Computed values

ScHfNiPt (F-43m) was studied in DFT-r2SCAN, where its states at the Fermi level equals 0.76 per eV per atom. MgNiPdZn (F-43m) was studied in DFT-r2SCAN, where its states at the Fermi level equals 0.45 per eV per atom. Within DFT-r2SCAN, Zr3AlO (Cmcm) is found to have a states at the Fermi level of 0.48 per eV per atom. Within DFT-r2SCAN, Nb2Ni9Zn (P4/mmm) is found to have a states at the Fermi level of 0.18 per eV per atom. Within DFT-r2SCAN, V2Rh3Pd (Cmmm) is found to have a states at the Fermi level of 0.68 per eV per atom. Within DFT-r2SCAN, Mg2Pd8Zn (P4/mmm) is found to have a states at the Fermi level of 0.80 per eV per atom. Y3NbCo8 (R3m) was studied in DFT-r2SCAN, where its states at the Fermi level equals 0.84 per eV per atom. Within DFT-r2SCAN, Ta4NbW4 (I4/mmm) is found to have a states at the Fermi level of 0.83 per eV per atom. Y3RuPt2InSn2 (Amm2) was studied in DFT-r2SCAN, where its states at the Fermi level equals 0.70 per eV per atom. Within DFT-r2SCAN, SrAgIn5 (P4/mmm) is found to have a states at the Fermi level of 0.45 per eV per atom. Within DFT-r2SCAN, Hf4Ti2Ga3C3 (C2/c) is found to have a states at the Fermi level of 0.31 per eV per atom. Within DFT-r2SCAN, CaPdCd2 (Pnma) is found to have a states at the Fermi level of 0.48 per eV per atom. Zr2VTe4 (C2/m) was studied in r2SCAN+rVV10, where its states at the Fermi level equals 0.37 per eV per atom. Zr4Cu3 (I4/mmm) was studied in DFT-r2SCAN, where its states at the Fermi level equals 0.65 per eV per atom. Ca2Pd7Si4 (Pmn2_1) was studied in DFT-r2SCAN, where its states at the Fermi level equals 0.33 per eV per atom. BaRh3Zn2 (P6/mmm) was studied in DFT-r2SCAN, where its states at the Fermi level equals 0.72 per eV per atom. Ag3ZnIn2 (C2/c) was studied in DFT-r2SCAN, where its states at the Fermi level equals 0.27 per eV per atom. Within DFT-r2SCAN, Ta4Cu3 (P6/mmm) is found to have a states at the Fermi level of 0.68 per eV per atom. Within DFT-r2SCAN, LaPt2Al9 (I4_1/amd) is found to have a states at the Fermi level of 0.27 per eV per atom. Y2Ni2Cu (Immm) was studied in DFT-r2SCAN, where its states at the Fermi level equals 0.56 per eV per atom. Within DFT-r2SCAN, Ba2Au5Si2 (P4/mmm) is found to have a states at the Fermi level of 0.31 per eV per atom. Within DFT-r2SCAN, Rh3IrCu (P-1) is found to have a states at the Fermi level of 1.09 per eV per atom. CuMnFeTe4 (P4_122) was studied in DFT-r2SCAN, where its states at the Fermi level equals 0.45 per eV per atom. Pt5Ge (P-1) was studied in DFT-r2SCAN, where its states at the Fermi level equals 0.78 per eV per atom. Within DFT-r2SCAN, Ca3MgZn (Cmcm) is found to have a states at the Fermi level of 0.80 per eV per atom. Within DFT-r2SCAN, SrPdZnGe2 (I-4m2) is found to have a states at the Fermi level of 0.31 per eV per atom. Within DFT-r2SCAN, HfMoCr4 (F-43m) is found to have a states at the Fermi level of 0.87 per eV per atom. Ti12RhGa3 (P4/mmm) was studied in DFT-r2SCAN, where its states at the Fermi level equals 0.94 per eV per atom. Within DFT-r2SCAN, Ba2Mg4Sn3Sb (P-4m2) is found to have a states at the Fermi level of 0.18 per eV per atom. Pd2GaAl4 (R-3m) was studied in DFT-r2SCAN, where its states at the Fermi level equals 0.34 per eV per atom. Zr2FeRu5B2 (P4/mbm) was studied in DFT-r2SCAN, where its states at the Fermi level equals 0.43 per eV per atom. Within DFT-r2SCAN, Ag4ZnGa4 (I4/mmm) is found to have a states at the Fermi level of 0.27 per eV per atom.